formula; system; method; remark; result
clean (110) surface of RuAl; "surface Ru atom (bonded to H, 6 Al and 4 Ru, and to S of the adsorbate; 0.2 Å above the adsorbate-free surface's top heavy atom) beside reacted BuSH (split into C4H9S (on Ru) and H (on Ru)), coverage 1.00 × 10¹⁴ cm⁻²"; PBEsol ΔSCF on r²SCAN+rVV10 geometries; "its lab check passed, but had no case like this; other products may be lower"; binding energy offset of the ruthenium 3d5/2 photoemission peak from the substrate's own peak 0.39 eV
Si0.5Ge0.5(100)-(2×1), with one H on each dimer atom; "Ru atom (in O3Ru; bonded to 3 O, and to Ge of the surface) of reacted RuO4 (split into O3Ru (on Ge and Si) and O (on Si)), coverage 0.82 per nm²"; PBEsol ΔSCF on r²SCAN+rVV10 geometries; "not checked against measurements; one random arrangement of the alloy; other products may be lower; less sure, as electrons probably drifted into a level that the hole pulls down; less sure for a transition metal in a compound"; Ru 3d5/2 BE shift from Ru with 4 bonded O neighbors in RuO4 vapor -7.50 eV